First-principles data

SrCaIr3O8 in R3m was studied in optB86b-vdW (remark: doubtful: it includes the strain energy of another functional's geometry), where its E_mix (ref. Ca2Ir3O8 and Sr2Ir3O8, both R-3m) equals 3.632 meV atom⁻¹.